{"formula": "Al₂Cu", "sg": "P4/mmm", "xc": "GGA-PBE", "remark": "doubtful: it includes the strain energy of another functional's geometry", "energy relative to the C2/m structure [meV/atom]": 42.94}
{"formula": "TaAl", "sg": "P-6m2", "xc": "GGA-PBE", "remark": "doubtful: it includes the strain energy of another functional's geometry", "energy relative to the C2/m structure [meV/atom]": -71.04}
{"formula": "HfZrO₄", "sg": "P2₁/c", "xc": "MACE-MPA-0+D3(BJ) (machine-learned potential)", "energy relative to the C2/m structure [meV/atom]": -6.15}
{"formula": "SnSi₂", "sg": "P6/mmm", "xc": "PBEsol+SOC", "remark": "doubtful: it includes the strain energy of another functional's geometry", "energy relative to the C2/m structure [meV/atom]": 244.8}
{"formula": "As₂SeTe₂", "sg": "R3m", "xc": "WC", "remark": "doubtful: it includes the strain energy of another functional's geometry", "energy relative to the C2/m structure [meV/atom]": -45.71}
{"formula": "TiMo", "sg": "Pm-3m", "xc": "WC", "remark": "doubtful: it includes the strain energy of another functional's geometry", "energy relative to the C2/m structure [meV/atom]": -124.9}
{"formula": "BiS₂", "sg": "Pa-3", "xc": "r2SCAN+D4", "energy relative to the C2/m structure [meV/atom]": 333.2}
{"formula": "Ta₂S₅", "sg": "I4/mmm", "xc": "revPBE", "remark": "doubtful: it includes the strain energy of another functional's geometry", "energy relative to the C2/m structure [meV/atom]": 158.4}